vdW-DF2 gives Ag₇Ge (space group Fm3̄m) (under biaxial strain of +1% in the (001) plane) a density of states N(E) averaged over approximately EF ± 0.2 eV of 0.284 states/eV per atom.

PBEsol predicts that Fe₃OsTa₄ (space group P4/mmm) has a density of states N(E) averaged over approximately EF ± 0.2 eV of 0.667 states/eV per atom, a spin polarization near the Fermi level of 57.36 %, a Hill shear modulus of 82.92 GPa, a VRH-averaged elastic modulus E of 224.2 GPa, an elastic constant C11 of 361.3 GPa and an elastic constant C12 of 189.0 GPa.

r²SCAN+D3(BJ) predicts that PSe₂Sn₂ (space group R3̄m) (ε_[112̄0] = -0.8%, uniaxial) has a density of states N(E) averaged over approximately EF ± 0.2 eV of 0.220 states/eV per atom, a strain energy per atom of 0.478 meV/atom and a uniaxial stress (tension positive) of -0.854 GPa.

PBEsol predicts that Ga₅IrNb (space group P4/mmm) (at a pressure of 5 GPa) has a density of states N(E) averaged over approximately EF ± 0.2 eV of 0.461 states/eV per atom.

r²SCAN-L gives Mn2CoAl3 (space group P4/mmm) (-1.5% biaxial strain in the (001) plane) a density of states N(E) averaged over approximately EF ± 0.2 eV of 0.403 states/eV per atom, a spin polarization near the Fermi level of -21.32 % and a largest atomic spin magnetic moment of 2.455 μB.

PBEsol gives Ge₂LaNi₂Zr (space group P3̄m1) a density of states N(E) averaged over approximately EF ± 0.2 eV of 0.594 states/eV per atom.

HSE03 predicts that AlBi₃O (space group Pm3̄m) has a density of states N(E) averaged over approximately EF ± 0.2 eV of 0.601 states/eV per atom.

WC gives IrMo₄Ti₅ (space group P4/mmm) a density of states N(E) averaged over approximately EF ± 0.2 eV of 1.236 states/eV per atom.

MGGAC gives CaCo₅ (space group P6/mmm) (applied [112̄0]–[11̄00] shear of +3.6%) (remark: doubtful: the cells may be in different spin or electronic states, so their differences needn't come from the stated change) a density of states N(E) averaged over approximately EF ± 0.2 eV of 0.590 states/eV per atom, a spin polarization near the Fermi level of -64.54 % and a largest atomic spin magnetic moment of 1.876 μB.

WC gives FeNb₆Ru (space group Pm3̄) a density of states N(E) averaged over approximately EF ± 0.2 eV of 0.768 states/eV per atom.

LAK gives B₆Ta₂W (space group R3̄m) (ε_[112̄0] = -2%, uniaxial) a density of states N(E) averaged over approximately EF ± 0.2 eV of 0.321 states/eV per atom.

MS-PBEl predicts that Ag₂CoCuSn₂ (space group Immm) (remark: not the ground state) has a density of states N(E) averaged over approximately EF ± 0.2 eV of 0.517 states/eV per atom, a spin polarization near the Fermi level of -33.55 % and a largest atomic spin magnetic moment of 1.389 μB.

PBEsol predicts that BaP₂Pd (space group Cmcm) has a density of states N(E) averaged over approximately EF ± 0.2 eV of 0.341 states/eV per atom.

r2SCAN gives BaPRu₂Si (space group I4mm) (ε_[001] = -2%, uniaxial) a density of states N(E) averaged over approximately EF ± 0.2 eV of 0.398 states/eV per atom, a strain energy per atom of 1.469 meV/atom and a uniaxial stress (tension positive) of -1.247 GPa.

r2SCAN predicts that CdPtSn (space group F-43m) has a density of states N(E) averaged over approximately EF ± 0.2 eV of 0.382 states/eV per atom, a ⟨vF⟩ of 11.06 10⁵ m/s, a Hill shear modulus of 26.18 GPa, a VRH-averaged elastic modulus E of 72.59 GPa, an elastic constant C11 of 138.8 GPa and an elastic constant C12 of 90.20 GPa.

r2SCAN predicts that LaAg2Si2 (space group I4/mmm) has a density of states N(E) averaged over approximately EF ± 0.2 eV of 0.245 states/eV per atom.

HSE06 gives L12 Cu₃Pd (ε_[110] = +0.75%, uniaxial) (remark: doubtful: the k-mesh, or the interpolation on it, may be too coarse) a density of states N(E) averaged over approximately EF ± 0.2 eV of 0.264 states/eV per atom and a ⟨vF⟩ of 9.913 10⁵ m/s.

BLYP predicts that CrLaSi (space group P4/nmm) has a density of states N(E) averaged over approximately EF ± 0.2 eV of 0.906 states/eV per atom, a spin polarization near the Fermi level of -30.57 % and a largest atomic spin magnetic moment of 2.083 μB.

PBEsol predicts that Al₃Co₂Mn (space group P4/mmm) has a density of states N(E) averaged over approximately EF ± 0.2 eV of 0.492 states/eV per atom, a spin polarization near the Fermi level of -19.16 %, a Hill shear modulus of 108.4 GPa, a VRH-averaged elastic modulus E of 269.6 GPa, an elastic constant C11 of 301.6 GPa and an elastic constant C12 of 115.4 GPa.

HSE06 predicts that Al₃W (space group I4/mmm) has a density of states N(E) averaged over approximately EF ± 0.2 eV of 0.498 states/eV per atom and a ⟨vF⟩ of 5.781 10⁵ m/s.

PBEsol predicts that Ag₆Au₂Ti (space group P1̄) (with the lattice vectors of MnAu₂Ag₆) has a density of states N(E) averaged over approximately EF ± 0.2 eV of 0.469 states/eV per atom.

BEEF-vdW gives TaCoAl5 (space group P4/mmm) (on the lattice of HfCoAl5) a density of states N(E) averaged over approximately EF ± 0.2 eV of 0.521 states/eV per atom.

vdW-DF-cx predicts that TiIr5 (space group F-43m) has a density of states N(E) averaged over approximately EF ± 0.2 eV of 1.512 states/eV per atom.

r2SCAN predicts that CuPt (space group C2) (under biaxial strain of -2.4% in the (100) plane) (remark: doubtful: the average over energy may be far from the value at the Fermi level itself, and can even change the other way) has a density of states N(E) averaged over approximately EF ± 0.2 eV of 0.601 states/eV per atom.